## hexagonal GaCuMn(11-20) (P-6m2), film thickness 6.1 Å
DFT (r2SCAN) results
density of states within about 0.2 eV of the Fermi level: 0.457 states/eV per atom
spin polarisation near the Fermi level: -38.37 %
largest spin moment on one atom: 3.847 μB

## cubic HgGd(1 1 0) (Pm-3m), film thickness 7.8 Å
DFT (PBEsol) results
density of states within about 0.2 eV of the Fermi level: 1.746 states/eV per atom
spin polarisation near the Fermi level: -30.51 %
largest spin moment on one atom: 7.114 μB

## trigonal Cu$_2$Pd$_3$Mg(10-10) (P-3m1), film thickness 11.1 Å
hybrid DFT (HSE06) results
density of states within about 0.2 eV of the Fermi level: 0.187 states/eV per atom

## cubic PdMoTi$_2$(1 1 0) (Fm-3m), film thickness 6.6 Å
hybrid DFT (HSE06) results
density of states within about 0.2 eV of the Fermi level: 0.569 states/eV per atom

## cubic AlNiIrZr(1 1 0) (F-43m), film thickness 4.4 Å
DFT (r2SCAN) results
density of states within about 0.2 eV of the Fermi level: 0.786 states/eV per atom

## Mg3RhGa2 (Immm), (010) surface, 8.8 Å film
r2SCAN+SOC results
density of states within about 0.2 eV of the Fermi level: 0.427 states/eV per atom

## orthorhombic LaO$_3$(0 0 1) (Cmcm), film thickness 10.4 Å
r2SCAN+D3(BJ)-ATM results
density of states within about 0.2 eV of the Fermi level: 0.255 states/eV per atom

## tetragonal Ag$_4$Pd$_5$Mg(1 0 1) (P4/mmm), film thickness 9.3 Å
DFT (r2SCAN) results
density of states within about 0.2 eV of the Fermi level: 0.315 states/eV per atom

## tetragonal PdPt$_8$(1 1 0) (I4/mmm), film thickness 17.6 Å
r2SCAN+SOC results
density of states within about 0.2 eV of the Fermi level: 1.589 states/eV per atom

## rhombohedral Ni$_3$Co$_3$W$_2$(10-10) (R32), film thickness 9.7 Å
r2SCAN+rVV10 results
remark: doubtful: the cells may be in different spin or electronic states, so their differences needn't come from the stated change
density of states within about 0.2 eV of the Fermi level: 0.926 states/eV per atom

## rhombohedral Ga$_4$CoRh$_2$La(11-20) (R-3m), film thickness 10.4 Å
DFT (r2SCAN) results
density of states within about 0.2 eV of the Fermi level: 0.562 states/eV per atom

## B2 ThSe
hybrid DFT (HSE06) results
density of states within about 0.2 eV of the Fermi level: 0.283 states/eV per atom
mean Fermi velocity: 9.406 10⁵ m/s

## tetragonal MoV$_2$Nb(1 1 0) (P4/mmm), film thickness 8.7 Å
HSE12 results
density of states within about 0.2 eV of the Fermi level: 0.696 states/eV per atom

## orthorhombic Pt$_3$Co(1 1 0) (Pmmm), film thickness 6.6 Å
DFT (r2SCAN) results
density of states within about 0.2 eV of the Fermi level: 0.997 states/eV per atom
largest spin moment on one atom: 2.309 μB

## hexagonal Cu$_6$TaTi$_2$(10-10) (P6/mmm), film thickness 12.6 Å
hybrid DFT (HSE06) results
density of states within about 0.2 eV of the Fermi level: 0.637 states/eV per atom

## Co2Pd3Ni4 (C2/m), (001) surface, 16.5 Å film
DFT (PBEsol) results
density of states within about 0.2 eV of the Fermi level: 1.220 states/eV per atom
spin polarisation near the Fermi level: -75.43 %
largest spin moment on one atom: 2.066 μB

## hexagonal SnTi$_4$PN$_2$(11-20) (P-6m2), film thickness 7.8 Å
rev-vdW-DF2 results
density of states within about 0.2 eV of the Fermi level: 0.565 states/eV per atom

## tetragonal Cu$_3$CoSc$_4$(1 1 0) (P4/mmm), film thickness 11.2 Å
DFT (r2SCAN) results
density of states within about 0.2 eV of the Fermi level: 0.736 states/eV per atom
spin polarisation near the Fermi level: 3.64 %
largest spin moment on one atom: 1.387 μB

## HfRuFeGa (F-43m), (110) surface, 8.6 Å film
DFT (PBEsol) results
density of states within about 0.2 eV of the Fermi level: 0.964 states/eV per atom
spin polarisation near the Fermi level: -37.61 %
largest spin moment on one atom: 2.139 μB

## tetragonal Ni$_4$Pt(1 1 0) (I4/m), film thickness 4.0 Å
DFT (LDA) results
density of states within about 0.2 eV of the Fermi level: 2.156 states/eV per atom
spin polarisation near the Fermi level: -64.17 %
largest spin moment on one atom: 0.742 μB

## orthorhombic Pd$_3$Pt$_4$ (Immm)
DFT (PBEsol) results
density of states within about 0.2 eV of the Fermi level: 1.911 states/eV per atom

## Mg2ZrTi (P4mm), (110) surface, 8.4 Å film
DFT (PBEsol) results
density of states within about 0.2 eV of the Fermi level: 1.179 states/eV per atom

## hexagonal BiAgBa(11-20) (P-6m2), film thickness 7.3 Å
vdW-DF2 results
density of states within about 0.2 eV of the Fermi level: 0.265 states/eV per atom

## tetragonal NiPdFe$_2$(1 0 0) (I4/mmm), film thickness 7.2 Å
DFT (PBEsol) results
density of states within about 0.2 eV of the Fermi level: 1.020 states/eV per atom
spin polarisation near the Fermi level: -65.58 %
largest spin moment on one atom: 3.032 μB